HfZrNb2 in Cmm2; r²SCAN; ratio of absorption cross-section to particle volume for a small sphere suspended in water at wavelengths of 400 to 700 nm: 18 μm²/μm³; ratio of absorption cross-section to particle volume for a small sphere suspended in water at wavelengths of 700 to 1350 nm: 3.2 μm²/μm³
PbInGaF6 in P312, No. 149; r²SCAN; me*: 1.90 m0
YCo2Sn2 in P2_1/m, No. 11, Mössbauer signal from 119Sn nuclei; r²SCAN; ⟨δ⟩ relative to CaSnO3 or SnO2: 1.65 mm/s
Rb2TlFeF6 in P2_1/c, No. 14; r2SCAN+U; largest sphere-integrated spin magnetic moment: 4.09 Bohr magnetons; total energy of the lowest non-AM ordering minus that of the lowest AM ordering: -1.7 meV per magnetic atom
C14H16O2 in P-1, No. 2; r2SCAN+rVV10; E_hull: 165 meV/atom; energy of cohesion: 4.87 eV atom⁻¹; mass density: 1.42 g cm⁻³
Rh5PtZn6 in Cmmm; r²SCAN; second-order elastic constant C11: 326 GPa; second-order elastic constant C12: 103 GPa; second-order elastic constant C13: 161 GPa; second-order elastic constant C22: 326 GPa; second-order elastic constant C23: 161 GPa; second-order elastic constant C33: 267 GPa
C13H13NO in P-1, No. 2; r2SCAN+rVV10; second-order elastic constant C44: 3.3 GPa; second-order elastic constant C55: 9.4 GPa; second-order elastic constant C66: 10.1 GPa; second-order elastic constant C14: -0.2 GPa; second-order elastic constant C15: -1.9 GPa; second-order elastic constant C16: -0.6 GPa
Mg3ZnGa in C2/m, No. 12; r²SCAN; reflection dip wavelength λ_dip: 680 nm; reflectivity at the dip: 71 %
Rb3Ce3MgSe8 in R-3m, No. 166; r2SCAN+rVV10; magnetic moment: 0.1 μB/atom
PdCuZnIn in F-43m, No. 216; r²SCAN; reflection dip wavelength λ_dip: 560 nm; reflectivity at the dip: 31 %
CaAu2Zn2In in P-3m1; r²SCAN; absolute value of the nuclear quadrupole coupling constant of zinc: 22.0 MHz; Zn NQR frequency ν_NQR (highest line): 6.59 MHz
Cs4Li2BiSb in P-6m2, No. 187; r2SCAN+rVV10; in-plane electron effective mass m*ab: 0.18 m0; electron effective mass along [001]: 0.27 m0
NaAgSrI4 in Imma, No. 74; r2SCAN+rVV10; theoretical band gap: 3.0 eV
ScMgAl2 in Cmcm, No. 63; r²SCAN; 450 nm reflectance: 56 %; 550 nm reflectance: 57 %; 633 nm reflectance: 58 %; 650 nm reflectance: 57 %
Cs2Y2US6 in C2/m, No. 12; r2SCAN+rVV10; mean atoms-in-molecules (AIM) charge on Cs: 0.82 e; mean atoms-in-molecules (AIM) charge on Y: 2.03 e; mean atoms-in-molecules (AIM) charge on U: 2.14 e; mean atoms-in-molecules (AIM) charge on S: -1.31 e
TaFeB in P-62m; r²SCAN; theoretical band gap: 0.0 eV
CdSiO3 (cadmium metasilicate) in C2/c, No. 15; r²SCAN; energy separation between the two highest valence bands: 0.00 eV
Ag3GaS3 in P2_1/c, No. 14; r²SCAN; theoretical band gap: 0.7 eV
La3Rh9Sn3Si2 in P-62m, No. 189, Mössbauer signal from 119Sn nuclei; r²SCAN; Sn isomer shift relative to CaSnO3 or SnO2: 1.51 mm/s; Sn quadrupole splitting: -0.54 mm/s; Sn-site Vzz: 6.52 ×10²¹ V/m²; EFG asymmetry parameter η at the Sn site: 0.15
UCuGe in P-6m2; r²SCAN; absolute local spin moment on U including SOC: 2.34 Bohr magnetons; net spin magnetic moment including spin–orbit interaction: 2.87 μB per formula unit
La6Sb2PTe3 in C2/m; r2SCAN+rVV10; centre of gravity of the occupied Te 5p states with respect to the Fermi energy: -3.67 eV
Ba4Pt2Br in R-3m, No. 166; r2SCAN+rVV10; real dielectric function ε1(633 nm): -0.80; imaginary part of the relative permittivity at 633 nm: 3.5
BaSrRhO3 in C2/m, No. 12; r²SCAN; theoretical band gap of the insulating spin channel: 1.31 eV
WRh2Pt in Amm2, No. 38; r²SCAN; unscreened Drude plasma energy: 3.08 eV; lowest principal unscreened plasma frequency: 2.52 eV; solar-weighted absorptance of an optically thick sample: 37 %; VLT (10 nm film): 9 %; width of the energy range where the principal components of Re ε differ in sign: 0.00 eV; absorptive part ε2 of the interband dielectric function averaged from 800 to 2500 nm: 47